Computed values

Within DFT (PBE), the (001) surface of VMo (P4/nmm) is found to have a specific surface energy of 3.16 J m⁻². Within r2SCAN+rVV10, TaRb₃S₄ (P4̄2₁c, No. 114) is found to have a formation energy from the elements of -1.47 eV/atom. The (10-14) surface of SrCu4As2 (R-3m) was studied in DFT (PBE), where its work function φ equals 3.80 eV. Within r2SCAN+rVV10, GaLiO₂ (Pna2₁, No. 33) is found to have a conduction-band effective mass of 0.42 m_e. WYO₄Cl (C2/m, No. 12) was studied in DFT (r2SCAN), where its D_calc equals 5.06 g/cm^3, its signed distance to the hull of all other phases (positive above) equals -31 meV/atom and its E_coh per atom equals 6.35 eV/atom. The (110) surface of LiCuSb (F-43m) was studied in DFT (r2SCAN), where its work function φ equals 4.40 eV. Within DFT (r2SCAN), NaOH (Pbcm) is found to have a D_calc of 2.34 g/cm^3, a signed distance to the hull of all other phases (positive above) of -135 meV/atom and an E_coh per atom of 3.52 eV/atom. Experiment gives NaOH (Cmcm) a density of 2.03 g/cm³ and a cohesive energy of 999.75 kJ/mol, or 3.4539 eV per atom (enthalpy of atomisation at 298.15 K). InAlO3 (P63/mmc) was studied in DFT (r2SCAN), where its formation energy from the elements equals -2.55 eV/atom. TaSn₂InO₈ (C2/m, No. 12) was studied in DFT (r2SCAN) (remark: without LO-TO splitting), where its highest optical phonon frequency at Γ equals 820 cm-1. Within DFT (r2SCAN), a neutral O vacancy (V_O) in Ga₂MgO₄ (R3m, No. 160) is found to have a net moment change per monovacancy (ΔM_vac) of 0.00 Bohr magnetons. Within our DFT code (LDA), the TiN electrode on the HfO₂/SiO₂ bilayer (2.9 nm/0.4 nm) with 1 Pd plus 1 Ru at the contact plane and 1 Al plus 1 Y at the cap plane is found to have a gate-source threshold voltage of 0.490 V, a decimal logarithm of the gate-oxide leakage current density of -8.31 A/cm², a sheet carrier concentration in the channel of 3.16 10¹²/cm², an effective work function of 4.70 eV and a work per unit area to separate the interface into two free surfaces of 7.40 J m⁻². Within DFT (r2SCAN), Ag3PO4 (P-43n) is found to have a magnetization M of 0.00 μ_B/atom. CeNbSi (P4/nmm) was studied in DFT (r2SCAN), where its D_calc equals 6.46 g/cm^3, its signed distance to the hull of all other phases (positive above) equals 25 meV/atom, its E_coh per atom equals 5.62 eV/atom and its electronic density of states at the Fermi level N(EF) equals 0.94 per eV per atom. Within PET-MAD, on structures that it relaxed and DFT didn't, the (100) facet of InMn₃C (Pm3̄m, No. 221) (remark: on the Mn2C side of (100), with the saddle 0.56 eV below the gas) is found to have a H₂ dissociation barrier starting from the gas-phase molecule, with energies and relaxed structures from a machine-learned interatomic potential of 0.00 eV. Within hybrid DFT (HSE06), Cu₂LiI₃ (Imm2, No. 44) is found to have a calculated minimum direct band gap of 3.31 eV. BiPdCa (F4̄3m, No. 216) was studied in r2SCAN+rVV10, where its D_calc equals 7.80 g/cm^3, its E_coh per atom equals 3.84 eV/atom and its electronic density of states at the Fermi level N(EF) equals 0.715 per eV per atom. NaLaS2 (I41/amd) was studied in hybrid DFT (HSE06), where its calculated band gap Eg equals 3.26 eV. BeCaGe (P4/nmm, No. 129) was studied in r2SCAN+rVV10, where its mean atomic volume equals 18.4 Å³/atom. the Σ5(100) twist GB in Cu with co-segregated Nb and Zr was studied in VASP (PBEsol), where its work per unit area to separate the interface into two free surfaces equals 3.24 J m⁻², its grain boundary embrittling potency equals -0.635 eV per solute and its excess volume per GB area ΔV/A equals 1.36 Å. BiI₂O₆Cl (P3̄, No. 147) was studied in hybrid DFT (HSE06), where its calculated minimum direct band gap equals 3.68 eV. KErS2 (R-3m) was studied in hybrid DFT (HSE06) (remark: 4f levels left out), where its calculated minimum direct band gap equals 4.13 eV. Within DFT (r2SCAN), the (103) facet of NiBaSi (Pnma, No. 62) (no spin) is found to have a work function φ of 3.06 eV. AlKCs₂O₃ (C2/m, No. 12) was studied in hybrid DFT (HSE06), where its calculated band gap Eg equals 4.40 eV. AlBe₃ScC₃ (R3m, No. 160) was studied in DFT (r2SCAN), where its formation energy from the elements equals -0.40 eV/atom.